First-principles data

tetragonal MgLaAgSi₂ (I4̄m2, #119), neutral silicon-on-magnesium antisite, 25-atom cell, chemical potentials of the pure elements / optB88-vdW (remark: doubtful: it includes the strain energy of another functional's geometry) / defect formation enthalpy ΔH_f: 1.2 eV
cubic LiBa₄Ta₃O₁₂ (Im3̄m, #229), neutral lithium-on-tantalum antisite, 40-atom cell, chemical potentials of the pure elements / r2SCAN+D3(BJ)-ATM (remark: doubtful) / defect formation enthalpy ΔH_f: 12.2 eV
rhombohedral InGa₃Te₂Se₂ (R3m, #160), neutral indium vacancy defect, 32-atom cell, chemical potentials of the pure elements / PET-OMat-S+D3(BJ) (machine-learned potential) / defect formation enthalpy ΔH_f: 2.1 eV
antifluorite K₂OsBr₆, neutral bromine-on-osmium antisite, 36-atom cell, chemical potentials of the pure elements / DFT (r2SCAN) (remark: doubtful: the cell's symmetry or starting geometry may have kept it from a lower structure) / defect formation enthalpy ΔH_f: 3.6 eV
hexagonal Ti₃ZnN (P6₃/mmc, #194), neutral titanium vacancy defect, 30-atom cell, chemical potentials of the pure elements / PET-OMAD-S (machine-learned potential) / defect formation enthalpy ΔH_f: 2.9 eV
trigonal Ta₂WMoN₄ (P3m1, #156), neutral tantalum vacancy defect (site 2 of 2), 32-atom cell, chemical potentials of the pure elements / DFT (LDA) (remark: doubtful: it includes the strain energy of another functional's geometry) / defect formation enthalpy ΔH_f: 2.0 eV
orthorhombic HfSn₃O₈ (Immm, #71), neutral hydrogen interstitial, 24-atom cell, chemical potentials of the pure elements / MACE-MPA-0 (machine-learned potential) / defect formation enthalpy ΔH_f: -0.2 eV
Sn5TeSe5 (P-1), neutral Se-on-Sn antisite (site 1 of 3), 33-atom cell, from the pure elements / hybrid DFT (HSE06) (remark: doubtful: it includes the strain energy of another functional's geometry) / defect formation enthalpy ΔH_f: 1.2 eV
tetragonal Ca₂CuN₂ (I4/mmm, #139), neutral interstitial copper, 25-atom cell, chemical potentials of the pure elements / hybrid DFT (HSE06) (remark: doubtful: it includes the strain energy of another functional's geometry) / defect formation enthalpy ΔH_f: 1.0 eV
rhombohedral Na₂PbMnCl₆ (R3, #146), neutral manganese-on-chlorine antisite (site 2 of 2), 30-atom cell, chemical potentials of the pure elements / PET-OMat-S (machine-learned potential) / defect formation enthalpy ΔH_f: 5.4 eV
trigonal Mg₃Pd₄Al₂ (P3̄m1, #164), neutral magnesium-on-aluminum antisite, 36-atom cell, chemical potentials of the pure elements / DFT (r2SCAN) / defect formation enthalpy ΔH_f: 0.4 eV
orthorhombic BaMgAl₂Si (Imm2, #44), neutral magnesium-on-aluminum antisite (4-fold site), 25-atom cell, chemical potentials of the pure elements / DFT-PBEsol / defect formation enthalpy ΔH_f: 0.0 eV
monoclinic MgGeP₂O₈ (C2/m, #12), neutral hydrogen interstitial, 48-atom cell, chemical potentials of the pure elements / DFT (LDA) (remark: doubtful: it includes the strain energy of another functional's geometry) / defect formation enthalpy ΔH_f: 0.5 eV
orthorhombic Cd₂OS (Pnma, #62), neutral interstitial cadmium, 32-atom cell, chemical potentials of the pure elements / BEEF-vdW (remark: doubtful: it includes the strain energy of another functional's geometry) / defect formation enthalpy ΔH_f: 2.3 eV
monoclinic Mg₂Pd₅Au₅ (C2/m, #12), neutral palladium vacancy defect (next to 8 Au, 2 Mg and 2 Pd), 36-atom cell, chemical potentials of the pure elements / DFT (r2SCAN) / defect formation enthalpy ΔH_f: 1.1 eV
stillwellite-type SrBPO₅, neutral oxygen vacancy defect (next to 1 P), 24-atom cell, chemical potentials of the pure elements / TPSS (remark: doubtful: it includes the strain energy of another functional's geometry) / defect formation enthalpy ΔH_f: 4.1 eV
trigonal In₂AlN₂As (P3m1, #156), neutral indium vacancy defect (4-fold site), 24-atom cell, chemical potentials of the pure elements / PET-OMat-S (machine-learned potential) / defect formation enthalpy ΔH_f: 4.7 eV
rhombohedral InAl₆P₄As₃ (R3m, #160), neutral phosphorus vacancy defect (site 1 of 4), 42-atom cell, chemical potentials of the pure elements / DFT-PBEsol (remark: doubtful: it relaxed to a cell whose proportions differ from the given one's by over 8%) / defect formation enthalpy ΔH_f: 4.0 eV
tetragonal FePd₉Sn₂ (P4/mmm, #123), neutral iron-on-tin antisite, 24-atom cell, chemical potentials of the pure elements / DFT (r2SCAN) / defect formation enthalpy ΔH_f: 1.5 eV
monoclinic VMoPt₄Si₆ (Pm, #6), neutral platinum vacancy defect (site 1 of 4), 24-atom cell, chemical potentials of the pure elements / DFT-PBEsol / defect formation enthalpy ΔH_f: 2.7 eV
Co7P4 (P-6m2), neutral P vacancy (8-fold site), 33-atom cell, Co-rich / DFT-PBEsol / defect formation enthalpy ΔH_f: 2.0 eV
HInO2 (P213), neutral H vacancy, 64-atom cell, from the pure elements / DFT (r2SCAN) / defect formation enthalpy ΔH_f: 2.6 eV
BeGaAlSe4 (I-4), neutral Be vacancy, 56-atom cell, from the pure elements / hybrid DFT (HSE06) / defect formation enthalpy ΔH_f: 3.3 eV
ScMnFe2C (P4/mmm), neutral C vacancy, 40-atom cell, from the pure elements / hybrid DFT (HSE06) (remark: doubtful: it includes the strain energy of another functional's geometry) / defect formation enthalpy ΔH_f: 0.8 eV
tetragonal ZrPt₆Ag (P4/mmm, #123), neutral platinum vacancy defect (next to 2 Ag, 8 Pt and 2 Zr), 32-atom cell, chemical potentials of the pure elements / DFT (r2SCAN) / defect formation enthalpy ΔH_f: 1.6 eV
tetragonal Sc₃Ga₃Al₂N₈ (P4̄, #81), neutral scandium-on-gallium antisite (site 2 of 2), 32-atom cell, chemical potentials of the pure elements / DFT (r2SCAN) / defect formation enthalpy ΔH_f: -2.1 eV
monoclinic Zr₂Ti₆Si₇Ge (Cm, #8), neutral zirconium-on-titanium antisite (site 3 of 5), 32-atom cell, chemical potentials of the pure elements / DFT (r2SCAN) / defect formation enthalpy ΔH_f: -0.3 eV
monoclinic Be₂Zn₄SeTe₅ (Cm, #8), neutral beryllium vacancy defect (next to 4 Te), 36-atom cell, chemical potentials of the pure elements / DFT-PBEsol / defect formation enthalpy ΔH_f: 1.8 eV
cubic Ti₇Al (Fm3̄m, #225), neutral titanium vacancy defect (next to 2 Al and 10 Ti), supercell size: 32 atoms, chemical potential limit: Ti-rich / AM05 (remark: doubtful: it includes the strain energy of another functional's geometry) / defect formation enthalpy ΔH_f: 2.3 eV
monoclinic HfSn₃S₆Se₂ (C2/m, #12), neutral sulfur vacancy defect (next to 3 Sn), 24-atom cell, chemical potentials of the pure elements / r2SCAN+SOC (remark: doubtful: it includes the strain energy of another functional's geometry) / defect formation enthalpy ΔH_f: 1.7 eV
orthorhombic Ga₃AlSb₄ (C222₁, #20), neutral gallium-on-antimony antisite (next to 2 Al and 2 Ga), 32-atom cell, chemical potentials of the pure elements / DFT-PBEsol / defect formation enthalpy ΔH_f: 1.5 eV
cubic MgLaNi₄ (F4̄3m, #216), neutral magnesium vacancy defect, 24-atom cell, chemical potentials of the pure elements / DFT (r2SCAN) / defect formation enthalpy ΔH_f: 0.4 eV